compound, symmetry, system, method, remark, result
trigonal Zr2TiVS8, P-3m1, -, r²SCAN+D3(BJ), -, lattice constant a 3.522 Å; lattice constant c 22.87 Å
orthorhombic PuRuB4, Cmmm, -, PBEsol, not the ground state, lattice constant a 7.317 Å; lattice constant b 9.370 Å; lattice constant c 3.471 Å
Co3IrAl4, Pmmm, -, r2SCAN, -, lattice constant a 2.894 Å; lattice constant b 4.061 Å; lattice constant c 8.096 Å; density 8.325 g/cm³; mean distance to the nearest neighbour 2.454 Å; mean distance from Al to its 8 nearest neighbours 2.491 Å
monoclinic Pd5Al6, C2/m, "Si_Al (12-fold site), 1 out of 30", r2SCAN, -, lattice constant a 7.434 Å; lattice constant b 12.64 Å; lattice constant c 4.255 Å; mean distance from the doped site to its 12 nearest neighbours 2.795 Å; change in volume per atom -0.176 %
trigonal InGa3Te3S, P3m1, -, rVV10, -, lattice constant a 4.117 Å; lattice constant c 16.71 Å
Ca2MgNi4Sb3, P-4m2, -, PBEsol, -, lattice constant a 4.276 Å; lattice constant c 10.25 Å
tetragonal CuCoAs, P4/nmm, -, r2SCAN, -, lattice constant a 3.744 Å; lattice constant c 5.609 Å
L12 TiRh3, -, "Ca_Rh, 1 out of 24", r2SCAN, -, lattice constant a 3.852 Å; mean distance from the doped site to its 12 nearest neighbours 2.830 Å; change in volume per atom 2.439 %
Mg5In, C2/m, "Al substituting for Mg (site 3 of 3), 1 in 45", r2SCAN, -, lattice constant a 13.24 Å; lattice constant b 4.485 Å; lattice constant c 4.500 Å; mean distance from the doped site to its 12 nearest neighbours 3.121 Å; change in volume per atom -0.571 %
rhombohedral Cr2TiHf2N5, R-3m, -, r2SCAN, -, lattice constant a 3.095 Å; lattice constant c 36.87 Å
PtIn2, Fm-3m, "Si substituting for Pt, 25% Si", r2SCAN, -, lattice constant a 6.441 Å; mean distance from the doped site to its 8 nearest neighbours 2.835 Å; change in volume per atom 1.735 %
monoclinic InAl4P3Sb2, Cm, "As_P (site 3 of 3), 1 out of 9", r2SCAN, -, lattice constant a 13.58 Å; lattice constant b 4.139 Å; lattice constant c 10.12 Å; mean distance from the doped site to its 4 nearest neighbours 2.482 Å; change in volume per atom 0.756 %
hexagonal WAl5, P6322, -, r2SCAN, -, lattice constant a 4.869 Å; lattice constant c 8.833 Å
hexagonal TaAl2C2, P63/mmc, -, PBEsol, -, lattice constant a 3.107 Å; lattice constant c 14.58 Å
monoclinic ZrSe3 (zirconium triselenide), P21/m, "Bi_Se (site 2 of 3), 1 out of 24", r²SCAN+D3(BJ), -, lattice constant a 5.298 Å; lattice constant b 3.738 Å; lattice constant c 9.624 Å; mean distance from the doped site to its nearest neighbour 2.699 Å; change in volume per atom -1.616 %
trigonal Nb5V3C3N5, P3m1, "O_N (site 3 of 5), 5% O-doped", r2SCAN, -, lattice constant a 2.921 Å; lattice constant c 22.25 Å; mean distance from the doped site to its 6 nearest neighbours 2.211 Å; change in volume per atom 0.061 %
monoclinic CaCu4Al8, C2/m, -, r2SCAN, -, lattice constant a 10.15 Å; lattice constant b 8.771 Å; lattice constant c 5.099 Å
tetragonal SrPd4Bi2, I4/mcm, -, r2SCAN, -, lattice constant a 8.372 Å; lattice constant c 8.710 Å
cubic RhSn2, Fm-3m, "Sb_Sn, 1 out of 16", r2SCAN, -, lattice constant a 6.349 Å; mean distance from the doped site to its 4 nearest neighbours 2.734 Å; change in volume per atom 0.147 %
tetragonal Ni2Cu2Al3, I4mm, -, r2SCAN, -, lattice constant a 2.921 Å; lattice constant c 19.79 Å; density 6.401 g/cm³; mean distance to the nearest neighbour 2.477 Å; mean distance from Al to its 14 nearest neighbours 2.674 Å
tetragonal MoRu5Al4, P4/mmm, "Si_Al (8-fold site), 1 out of 16", r2SCAN, -, lattice constant a 2.983 Å; lattice constant c 15.17 Å; mean distance from the doped site to its 8 nearest neighbours 2.541 Å; change in volume per atom -0.444 %
tetragonal Zr4AuAs, P4/mcc, -, r2SCAN, -, lattice constant a 6.652 Å; lattice constant c 5.563 Å; density 8.592 g/cm³; mean distance to the nearest neighbour 2.824 Å; shortest distance between two atoms 2.781 Å
Ti4InC2P, P-6m2, -, r2SCAN, -, lattice constant a 3.158 Å; lattice constant c 12.81 Å
tetragonal InGa2AlAs4, I-4, -, r2SCAN, -, lattice constant a 5.780 Å; lattice constant c 11.54 Å